Calculations on a nanosheet of ordered GeTe0.25Se0.75 with PBE yield an average distance from each atom to its closest neighbor of 2.582 Å, a geometric thickness (center to center of the outermost atoms) of 2.873 Å, a lattice parameter a of 8.097 Å, a b of 8.682 Å, a mean bond length at the Se site for 3-fold coordination of 2.619 Å and a mean bond length at the Te site for 3-fold coordination of 2.839 Å. With PBE, we obtain for the (11-20) surface of NaLiAl2S4 (space group P3m1) (3.8 Å film) an average distance from each atom to its closest neighbor of 2.406 Å, a slab thickness between the outermost nuclei of 1.976 Å and a shortest interatomic distance of 2.320 Å. With PBE, we obtain for ordered MnSi0.5Ge0.5(1 0 0) (space group P21, #4) (thickness t = 13.7 Å) a total magnetic moment per atom of 0.70 Bohr magnetons per atom. With PBE, we obtain for rock-salt silver(I) bromide (space group Fm-3m, #225) an average high-frequency dielectric constant of 5.877, a n_∞ (orientational average) of 2.424 and a refractive index difference n_e − n_o of 0.000. In experiments on it, the electronic permittivity is 4.62 (298 K) and the refractive index is 2.25 (bromyrite, at 589 nm, cubic). Calculations on the (1 1 0) facet of gallite (copper gallium disulfide) (thickness t = 5.7 Å) with PBE yield an electron affinity (EA) of 4.47 eV. With PBEsol, we obtain for a neutral nickel vacancy defect in C15 CaNi2 (space group Fd-3m, #227) (24 atoms per supercell) an average displacement of first-nearest-neighbor atoms away from the defect site of 0.084 Å and a maximum host-atom displacement of 0.114 Å. With rev-vdW-DF2, we obtain for orthorhombic tungsten diphosphide(0 1 0) (thickness t = 11.2 Å) an electronic DOS in a window of about ±0.2 eV centered on the Fermi energy of 0.392 states/eV per atom. With PBE, we obtain for PtNiSi2(1 0 0) (space group Pmn21, #31) (thickness t = 5.3 Å) an electronic DOS in a window of about ±0.2 eV centered on the Fermi energy of 0.462 states/eV per atom. With PBE, we obtain for ordered In0.2Al0.8Sb(11-20) (space group R3m, #160) (thickness t = 4.5 Å) an average distance from each atom to its closest neighbor of 2.666 Å, a slab thickness between the outermost nuclei of 3.164 Å and a shortest interatomic distance of 2.643 Å. Calculations on ordered Sc0.5In0.5N(1 1 0) (space group P4/mmm, #123) (thickness t = 6.8 Å) with r2SCAN yield an average distance from each atom to its closest neighbor of 2.245 Å, a slab thickness between the outermost nuclei of 4.631 Å and a shortest interatomic distance of 2.194 Å. Calculations on PbSn4(1 0 0) (space group I-4m2, #119) (thickness t = 7.0 Å) with PBE yield an electronic DOS in a window of about ±0.2 eV centered on the Fermi energy of 0.402 states/eV per atom. With SevenNet-l3i5 (machine-learned potential), we obtain for spinel CdRh2O4 an E_form of -0.83 eV atom⁻¹. Calculations on rutile-type osmium(IV) oxide(1 0 0) (thickness t = 11.2 Å) with MACE-MPA-0 (machine-learned potential) yield a surface energy per unit area of 1.75 J/m². Calculations on a nanosheet of rhombohedral chromium(III) bromide (layer count 2) with LDA yield an electron affinity (EA) of 5.02 eV. Calculations on a nanosheet of lanthanum tritelluride (LaTe3) with rev-vdW-DF2 yield an electronic DOS in a window of about ±0.4 eV centered on the Fermi energy of 0.680 states/eV per atom. With HSEsol, we obtain for a nanosheet of ordered PdTe0.5Se1.5 (space group P21, #4) (number of layers: 1) a computed electronic band gap of 2.06 eV. Calculations on a neutral selenium vacancy defect (site 1 of 5) in ordered InSe0.625S0.375 (space group Pm, #6) (32 atoms per supercell) with PBE+D3 yield a computed width of the largest electronic gap close to E_F of 0.467 eV and a computed HOMO-LUMO gap of 0.467 eV. Calculations on the (001) surface of ZrSi2 (space group Fddd) (11.2 Å film) with PET-OMAD-S (machine-learned potential) yield a surface energy per unit area of 1.71 J/m². Calculations on LiCu2Sn(10-10) (space group P63/mmc, #194) (thickness t = 7.3 Å) with PBE yield a surface energy per unit area of 1.49 J/m². Calculations on MnCoF4 (space group Cmmm, #65) with r2SCANh (remark: not the ground state) yield a max. atomic spin moment m_s of 4.267 μB. With r2SCAN, we obtain for Pd6InPb (space group P4/mmm, #123) (remark: doubtful) an electronic DOS in a window of about ±0.4 eV centered on the Fermi energy of 0.498 states/eV per atom. Calculations on B11 TiCu with PBE yield an electronic DOS in a window of about ±0.2 eV centered on the Fermi energy of 0.623 states/eV per atom and a Fermi velocity averaged over the Fermi surface of 3.785 10⁵ m/s. With PBE, we obtain for substitutional aluminum on the tin site in SnSi2O6 (space group C2, #5) (1 of 4 replaced) a total spin magnetic moment of the cell of 1 μB and a max. atomic spin moment m_s of 0.133 μB. Calculations on ordered Zr0.5Ti0.5Si (space group Pmc21, #26) with PBEsol yield a lattice parameter a of 3.699 Å, a b of 5.137 Å and a c-axis lattice parameter of 6.737 Å. With r2SCAN, we obtain for ordered Ga0.5In0.5Sb (space group Cm, #8) an electronic DOS in a window of about ±0.4 eV centered on the Fermi energy of 0.384 states/eV per atom. With PET-OMat-S (machine-learned potential), we obtain for a neutral Si vacancy in Pt2Si (space group I4/mmm) (24-atom cell, Si-rich) an E_form of 2.26 eV. Calculations on rutile vanadium(IV) oxide(1 0 0) (space group P42/mnm, #136) (thickness t = 6.8 Å) with RPBE yield a total magnetic moment per atom of 0.33 Bohr magnetons per atom. Calculations on the (0 1 0) facet of titanium orthosilicate (TiSiO4) (space group Cmmm, #65) (thickness t = 9.5 Å) with PBEsol yield an electron affinity (EA) of 6.82 eV. With SevenNet-l3i5 (machine-learned potential), we obtain for MgZnCdO3 (space group Cm, #8) a bulk modulus B of 111 GPa. With MEAM (force field), we obtain for B2 MgLi(1 1 0) (thickness t = 19.4 Å) a surface energy per unit area of 0.58 J/m². With SevenNet-l3i5+D3(BJ) (machine-learned potential), we obtain for the (1 0 0) facet of barium metatantalate (BaTa2O6) (space group Pbam, #55) (thickness t = 12.2 Å) a surface energy per unit area of 0.98 J/m². With LDA, we obtain for NiAs-type SnCu(10-10) (space group P63/mmc, #194) (thickness t = 14.6 Å) (remark: doubtful) an electronic DOS in a window of about ±0.2 eV centered on the Fermi energy of 0.388 states/eV per atom.